1. isolated Ru_ad on Cu(100) (biaxial tension, ε = 1.5%): r²SCAN+rVV10 (remark: not checked against measurements) surface migration energy by the hopping mechanism, easiest direction 0.767 eV, E<sub>a</sub> (exchange mechanism, adatom with surface atom) 0.618 eV